DFT results

* AlF3 (amorphous), reaction Al(acac)2* + F* + Sn(acac)2(g) → Al(acac)3* + SnF(acac)(g) at a top Al atom (originally bonded to 5 F), cell area 1.39 nm²: rev-vdW-DF2//r²SCAN+rVV10 (remark: not checked against measurements; a state may be metastable; crowded by its periodic images; one site of one small amorphous model) reaction energy of the ligand's uptake 0.58 eV
* Ga–Tl pair (neutral atoms, isolated), different orbitals for different spins, lowest state found: scalar-relativistic r²SCAN expectation value of S² (2.4 Å apart) 2.01